Calculated properties

When Cu2ZnGeS2Te2 (space group C2) (-1.2% biaxial strain in the (001) plane) is calculated with HLE17, the computed electronic band gap is 0.6 eV.